Computed values

Within GGA-PBEsol, randomly placed Ga atoms on Al sites in NiAl (space group Pm-3m) (6.1 per 100 lattice sites, or 12% of the Al sites) is found to have a density of states at the Fermi level of 0.39 states/(eV atom).